DFT results

hexagonal Al₂B₂P₃N [P6̄m2]; DFT (r2SCAN) (remark: doubtful: it includes the strain energy of another functional's geometry); energy of mixing from AlBN2 and AlBP2 in the P-6m2 structure: 19.41 meV/atom